DFT results

Pbcn ZrO$_{2}$ (111) slab in vacuum (5 cation layers), indexed on a 5.0 × 5.6 × 5.2 Å cell, with 4 H2O taken up on each face per 48 Å² cell by one-shot HSE06 on r²SCAN+rVV10 orbitals and geometries (remark: this method missed its lab check; the Pbcn crystal isn't quite a minimum; some molecules are loosely bound and turn easily; sensitive to the arrangement of H; the k-mesh can miss a band edge) → ionization energy (IE) from the bulk VBM to the mean vacuum level of the two faces 7.94 eV
substrate-free ultrathin HfO$_{2}$ film (polar orthorhombic Pmn21 parent phase, (100) orientation, 3 cation layers), indexed on a 3.4 × 5.1 × 3.8 Å cell, bare by r²SCAN+rVV10 (remark: the same calculation in HSE06 missed its lab check; it may have no barrier to the lower form; only metastable; the k-mesh can miss a band edge) → ionization energy (IE) from the bulk VBM to the mean vacuum level of the two faces 5.99 eV
a free-standing (11-20) film of 8 cation layers cut from wurtzite (P63mc) AlN, bare by r²SCAN+rVV10 (remark: not checked against measurements; the k-mesh can miss a band edge) → energy from the valence band maximum to the vacuum level (average of both surfaces) 6.08 eV, electron affinity χ (two-surface average) 2.44 eV, calculated electronic band gap (counting any surface states) 3.66 eV
freestanding (110)-oriented tetragonal Hf$_{0.5}$Zr$_{0.5}$O$_{2}$ (P42/nmc) thin film with a thickness of 2 cation layers, indexed on a 3.6 × 3.6 × 5.2 Å cell, Hf and Zr in alternate planes, in-plane lattice relaxed, with areas as cut, bare, held to its symmetry by r²SCAN+rVV10 (remark: not checked against measurements; the film left that phase as it relaxed, and what it became depends on the search; the k-mesh can miss a band edge) → energy from the valence band maximum to the vacuum level (average of both surfaces) 7.80 eV, electron affinity χ (two-surface average) 6.39 eV, calculated electronic band gap (counting any surface states) 1.41 eV
free-standing (001)-cut membrane of rutile-structured TiO$_{2}$ (P42/mnm) comprising 10 cationic layers, 2×2 cell, with 2 H2O taken up on each face per 84 Å² cell by one-shot HSE06 on r²SCAN+rVV10 orbitals and geometries (remark: not checked against measurements; sensitive to the arrangement of H; the k-mesh can miss a band edge) → energy from the valence band maximum to the vacuum level (average of both surfaces) 7.92 eV
freestanding (100)-oriented cubic fluorite CeO$_{2}$ (Fm-3m) film 7 cation layers thick, bare by HSE06 on r²SCAN+rVV10 geometries (remark: not checked against measurements; the k-mesh can miss a band edge) → energy from the valence band maximum to the vacuum level (average of both surfaces) 7.88 eV, electron affinity χ (two-surface average) 4.75 eV, calculated electronic band gap (counting any surface states) 3.13 eV
6-cation-layer free-standing (100) slab of NaCl-type GaN (Fm-3m), bare by one-shot HSE06 on r²SCAN+rVV10 orbitals and geometries (remark: not checked against measurements; the k-mesh can miss a band edge) → energy from the valence band maximum to the vacuum level (average of both surfaces) 5.28 eV, electron affinity χ (two-surface average) 3.97 eV, calculated electronic band gap (counting any surface states) 1.32 eV
unsupported slab model of β-Ga$_{2}$O$_{3}$(010) built from 5 cation layers of the C2/m crystal, indexed on a 12.2 × 3.0 × 5.8 Å cell, bare by r²SCAN+rVV10 (remark: not checked against measurements; it may have no barrier to the lower form; only metastable; the k-mesh can miss a band edge) → ionization potential (IP) at the face with the higher vacuum level 7.12 eV, ionization energy (IE) on the side with the lower vacuum energy 6.36 eV, electron affinity E$_{ea}$ of the termination with the higher vacuum energy 5.30 eV, electron affinity of the surface with the lower vacuum level 4.53 eV, calculated electronic band gap (counting any surface states) 1.83 eV